Formula, Symmetry, Case, Theory, Remark, Result
4H-SiC, -, "Zn_Si defect, at the h site of Si, total magnetic moment 3 μ_B for q = +1 and 2 μ_B for q = 0", DD-r2SCAN, the spin is unsure; such values missed their lab check, vertical emission energy for radiative electron capture at charge state +1 2.80 eV; vertical optical transition energy for electron ionization at q = 0 3.45 eV; vertical photoionization energy for hole emission from charge state +1 0.70 eV
gas-phase reaction of MoO2I2 with CH3CH(CH3)OH giving MoO2(CH3CH(CH3)O)I and HI, -, -, ωB97X-D3(BJ), -, "entropy of activation at 298 K and 1 bar (singlet pathway, from separated reactants) -180.2 J/(mol K); ΔZPE‡ (singlet, relative to separated reactants) -13.0 kJ/mol"
rhombohedral BaTiO3, R3m, "Y on Ti's site, with the pure elements as reservoirs", rev-vdW-DF2 with HSE06 band edges, not checked against measurements, formation energy (E_F = E_g/2) 0.77 eV; lowest-formation-energy charge state at midgap -1 e
amorphous In-Ga mixed oxide with a molar In-to-Ga ratio of 1:2, -, "O atom (bonded to 3 Ga at 1.83 to 1.93 Å), quenched sample no. 3, free of defects", r2SCAN with semicore states, such values missed their lab check; a learned potential made the glass, oxygen-17 quadrupolar coupling C_Q 6.42 MHz
amorphous Ga-Zn oxide (Ga:Zn = 5:1), -, "O atom (bonded to 2 Ga and 1 Zn; 1.88 Å from the defect) at interstitial H (charge +1; as a hydroxyl; nearest metals Ga at 2.3 Å, Ga at 2.4 Å, Ga at 2.6 Å, Zn at 2.6 Å and Ga at 3.1 Å)", HSE06 on r2SCAN geometries, such values missed their lab check; a learned potential made the glass, oxygen-17 quadrupolar coupling C_Q 5.09 MHz
Cd-doped wurtzite ZnO with Cd on 8.33% of cation sites, -, "(0001) film, biaxial strain ε = +3%, one quasi-random cation arrangement in a Zn44Cd4O48 cell", r2SCAN+rVV10, not checked against measurements, "clamped static relative permittivity perpendicular to the c axis 9.62; κ_33 (static, fixed strain) 10.85"
the reactant complex of the gas-phase silylation GaF3 + Si2Cl6 → Ga(SiCl3)F2 + SiCl3F, -, singlet, ωB97X-D3(BJ), -, r_Si–F (bond formed during the reaction) 2.88 angstrom; Mayer bond order for the silicon–fluorine bond established in the course of the reaction 0.04
Langmuir–Hinshelwood step MoOF4* + Zn* → MoOF3* + ZnF* on the (110) surface of Mo precovered with 14.3 Zn per nm², -, supercell area of 1.12 nm², harmonic transition-state theory on RPBE//rev-vdW-DF2, "the barrier may be too low, as DFT didn't follow the whole path; DFT didn't follow the whole path; may be too fast, as any rise to the separated fragments isn't counted", "log₁₀(k_1/s⁻¹), forward step, per site with θ = 1 for each adsorbed reactant, T = 200 °C 12.4; log₁₀(k_1/s⁻¹), forward step, per site with θ = 1 for each adsorbed reactant, T = 300 °C 12.5; log₁₀(k_1/s⁻¹), forward step, per site with θ = 1 for each adsorbed reactant, T = 400 °C 12.6"
"SiO2 (amorphous, OH coverage 4.1 nm⁻²)", -, "reaction (O)2Si(SiCl3)Cl* + H2O → (O)2Si(SiCl3)(OH)* + HCl (co-reactant's ligand exchange; following O-H* + Si2Cl6 → O-Si(SiCl3)Cl2* + HCl and then O-H* + O-Si(SiCl3)Cl2* → (O)2Si(SiCl3)Cl* + HCl; the grafted Si is bonded to two O of the surface; SiCl3 = trichlorosilyl), cell area 1.45 nm²", rev-vdW-DF2//r2SCAN+rVV10, r2SCAN+rVV10 missed its lab check on barriers; a higher saddle may lie on the way; one patch of a glass that a learned potential made, "barrier height ΔE‡ referenced to the adsorbed reactant state 0.72 eV; ΔE‡ relative to separated reactants 0.21 eV; E_a,rev (from adsorbed products) 0.71 eV"
β-Si3N4, -, "C_Si-B_Si, total magnetic moment 2 μB for q = +1 and 1 μB for q = 0, metastable configuration at q = +1", HSE06, "from an extrapolated curve; such barriers missed their lab check, and real ones can be far lower", hole capture barrier from Marcus theory (initial charge state 0) 0.08 eV
NH4⁺-assisted cleavage by F⁻ of the Si–Ge bond in a SiH(GeH3)2-GeH3 cluster representing SiGe in water, -, associative route in 1 M pre-associated etchant with 3 extra explicit solvent waters, ωB97M-V/SMD//B3LYP-D4, this method missed its lab check, "relative electronic energy of the pre-reactive complex (separated reactants set to zero) -28.9 kJ/mol; electronic energy of INT1 (adduct) relative to the isolated reactants -5.8 kJ/mol; ΔE_elec of INT2 (bond broken, new group on the center) vs. separated reactants 22.6 kJ/mol; electronic energy of the third TS with respect to the isolated reactants, Si-O bond forming coupled with H transfer 49.2 kJ/mol; product complex (PC) electronic energy relative to infinitely separated reactants -57.0 kJ/mol"
Zn at the coherent interface of Cu(111) with two sheets of h-BN, -, "one solute atom per 0.66 nm², matched at 1:1 surface cells, rotated by 0°, BN strained by 0.7% and 0.7%", r2SCAN+rVV10, "not checked against measurements; an idealized interface, with no sites tried inside the BN", "E_seg,FS (solute, bulk Cu substitutional site to Cu fracture surface, negative if bound) -0.25 eV"
a-GeSe2, -, "reaction Se-Se + H2S → Se-SH + H-Se of one molecule with one Se-Se bond, at a representative 2.35 Å bond whose attacked Se binds 1 Se and 1 Ge and whose leaving Se binds 1 Se and 1 Ge at 94° to the bond", rev-vdW-DF2 on r2SCAN+rVV10 geometries, the same calculation in r2SCAN+rVV10 missed its lab check on reaction energies; a learned potential made the glass, "ΔE_rxn (vs. free molecule + empty glass, negative = favourable) -0.02 eV"
rutile GeO2 (P42/mnm) with Ta on 2.08% of the Ge sites (7.5×10²⁰ cm⁻³), -, "periodic array of neutral dopants, at the undoped r2SCAN lattice, no spin-orbit coupling", LAK on r2SCAN geometries, "not checked against measurements; dopant states pin the Fermi level, so the carrier count is an estimate", impurity potential seen by electrons 1.07 eV from E_C at a crystal momentum transfer of 0.62 Å⁻¹ (rms matrix element × V_cell) 21 eV Å³
reaction ZrCpCl3* + H* → ZrCpCl2* + HCl* on Al-terminated D023-ZrAl3(110), -, -, RPBE//rev-vdW-DF2, "the path's real top is probably higher; only an estimate, as no saddle converged", activation energy relative to the separately adsorbed reactants 1.27 eV
ferroelectric orthorhombic HfO2, -, "Mg_Hf-La_Hf, lowest-energy structure taken separately for each charge", r²SCAN, its two charges lie on unlike sites or axes; not checked against measurements, trap level E_t − E_v (0/1-) 0.23 eV; pressure derivative of the (0/-1) level position above the valence-band maximum -7 meV/GPa; pressure coefficient of the energy separation from the (0/-1) level up to the CBM 18 meV/GPa
In3AlAs4, P-43m, "I_As defect, chemically ordered alloy, elemental reservoirs (Δμ_i = 0 for all species)", rev-vdW-DF2 with HSE06 band edges, not converged with the cell's size; not checked against measurements, formation energy (E_F = E_g/2) 0.65 eV; lowest-formation-energy charge state at midgap 2 e
a-In2O3, -, "reaction In-O + H2 → In-H + H-O of one molecule with one In-O bond, at one 2.05 Å bond picked for a low product, with the attacked In bonded to 5 O, and the leaving O to 3 In at angles of 100° and 141° to the bond, before the molecule comes", r2SCAN+rVV10, a learned potential made the glass, Bader charge on the attacked In atom 1.89 e; Bader effective charge of the departing O atom -1.27 e
zinc blende GaSb, -, "O_Sb defect, total magnetic moment 1 μB for q = 0 and 0 μB for q = -1, metastable configuration at q = -1", r2SCAN + one-dimensional multiphonon theory with HSE06 coupling, "one charge is never the lowest (negative U); from an extrapolated curve; such values missed their lab check badly, and real capture can be far faster", "direct non-radiative multiphonon capture cross-section for holes at 300 K, defect initially in charge state -1 2.2e-14 cm²"
cubic Y2O3, Ia-3, "Cu on Y's site, on the Y site with 6 O neighbours at a mean 2.28 Å, net spin 1 μB at charge -1 and 0 μB at charge -2", DD-r2SCAN + one-dimensional multiphonon theory with HSE06 coupling, "it has rearranged away from the named sites; depends on where the coupling is taken; such values missed their lab check badly, and real capture can be far faster", "direct non-radiative multiphonon capture cross-section for electrons at 300 K, defect initially in charge state -1 1.8e-17 cm²"
gas-phase reaction Ge(Me-amd)2 → Ge(Me-amd) + Me-amd, -, "Me-amd: N,N'-dimethylacetamidinato", a collision-limit estimate on CCSD(T)//PBE0-D3(BJ), not checked against measurements; the program warned about an electronic state, common logarithm of an upper bound on the high-pressure-limit rate constant in s⁻¹ at 200 °C -12.6; common logarithm of an upper bound on the high-pressure-limit rate constant in s⁻¹ at 300 °C -6.8; common logarithm of an upper bound on the high-pressure-limit rate constant in s⁻¹ at 400 °C -2.7
initially clean α-Al2O3(0001) surface after adsorption of 7.3 HBr molecules per nm², -, "reaction HBr(g) → HBr(surface, split or whole), 1.37 nm² supercell", rev-vdW-DF2//r2SCAN+rVV10, "not checked against measurements; a rebuilt layer, which a real surface needn't reach", mean ΔE_rxn from 5.1 nm⁻² up to this coverage -0.28 eV
bare Ru(0001) slab, -, "N atom (bonded to 2 C and Hf, and to Ru of the surface; one of 3 alike) of intact adsorbed Hf(NEt2)4, adsorbed at an areal density of 0.63/nm²", r2SCAN ΔSCF on r2SCAN+rVV10 geometries, not checked against measurements, "core-level N 1s binding-energy shift (relative to N bonded to 2 C and Hf in gaseous Hf(NEt2)4, after adding the adsorbate-free surface's work function) 1.01 eV; initial-state part of the N 1s shift (relative to N bonded to 2 C and Hf in gaseous Hf(NEt2)4, after adding the adsorbate-free surface's work function) 3.14 eV; final-state (screening) part of the N 1s shift (relative to N bonded to 2 C and Hf in gaseous Hf(NEt2)4, after adding the adsorbate-free surface's work function) -2.13 eV"
gas-phase ligand exchange ScCp2Cl + SiH3N(CH3)2 → Sc(N(CH3)2)Cp2 + SiH3Cl, -, -, PBE0-D3(BJ)//ωB97X-D3(BJ), not checked against measurements, ΔH_r(T = 298 K) 90.6 kJ/mol